First-principles data

crystal & space group & system & method & mean binding energy of the H atoms taken up on filling [eV] \\
\hline
tetragonal BiGdSc & #139 & element: H & r²SCAN & 0.75 \\